Compound, Symmetry, Case, Method, Remark, Result
monoclinic Mg5In, C2/m, "point defect Al_Mg (site 3 of 3), 1-in-45 replacement", hybrid DFT (HSE06), -, density of states within about 0.4 eV of the Fermi energy 0.343 states/eV per atom
cubic Sc6Ga2O, Fm-3m, -, DFT (LDA), -, density of states within about 0.4 eV of the Fermi energy 0.939 states/eV per atom; modulus of rigidity (Hill average) 47.81 GPa; E_Hill 122.0 GPa; elastic tensor component C11 143.7 GPa; elastic tensor component C12 64.50 GPa; elastic tensor component C44 54.25 GPa
FePtPdNi, I-4m2, "neutral Fe-on-Ni antisite, 32-atom cell", r2SCAN+rVV10, -, density of states within about 0.4 eV of the Fermi energy 0.707 states/eV per atom; spin polarization near E_F -61.28 %; net spin magnetization integrated over the cell 41.39 Bohr magnetons; highest spin moment of any atom 3.439 Bohr magnetons
SrFeCr2O8, P-3, -, DFT (r2SCAN), -, density of states within about 0.4 eV of the Fermi energy 0.255 states/eV per atom; spin polarization near E_F -99.24 %; highest spin moment of any atom 3.781 Bohr magnetons
orthorhombic WMoIrAg, Pmm2, "neutral point defect Mo_W (next to 6 Ag, 2 Ir and 4 W), supercell of 32 atoms", DFT (PBEsol), -, density of states within about 0.4 eV of the Fermi energy 0.740 states/eV per atom
2H-NbS2, -, "point defect Ga_Nb, 1-in-8 replacement", r2SCAN+D3(BJ), "doubtful: the cells may differ in a second way, such as a distortion that only some of them made, so their differences needn't come from the stated change", density of states within about 0.4 eV of the Fermi energy 0.529 states/eV per atom
LaScAl4, Pmma, -, DFT (LDA), -, density of states within about 0.4 eV of the Fermi energy 0.580 states/eV per atom
triclinic Ca4Cu, P-1, "point defect Ag_Cu, 1-in-6 replacement", rev-vdW-DF2, -, density of states within about 0.4 eV of the Fermi energy 0.947 states/eV per atom